DFT results

Crystal, Symmetry, System, Method, Remark, Result
"bilayer AlS (GaSe type), antiparallel, AbbA CbbC", -, "sites lettered from the bottom, anions in capitals", HSE06 on r2SCAN+rVV10 geometries, not checked against measurements, calculated energy band gap 2.60 eV
zinc-blende ZnS, #216, Cu_i, DD-RSH-CAM, a lower state may be missing; this method missed its lab check, upper limit of the stable charge-state range 1 e; minimum stable charge state 0.00 e
Pd2Si, P-62m, "Mn migration by the vacancy mechanism, on Pd's site, paired with a vacancy of Pd", PBEsol on r2SCAN geometries, not checked against measurements; activation energies built on it missed their lab check, "activation energy for migration within the (001) plane 1.37 eV; Em (3D), upper bound 1.60 eV; highest saddle-point energy for solute jumps, relative to the most stable solute–vacancy pair 1.06 eV"
aqueous oxidation of the Si-Si bond of SiF3-SiH2CH3 (a cluster model of carbon-doped silicon) by peracetic acid, -, "3 further explicit waters, etchant at 1 mol/L, multistep oxidation", r2SCAN-D4/SMD//B3LYP-D4, this method missed its lab check, "free energy of activation ΔG_act (25 °C, max. rise from reactants or any prior minimum) 29.7 kJ mol⁻¹; log10 of the Eyring rate constant per bond (s⁻¹) at 25 °C and 1 M etchant 7.6"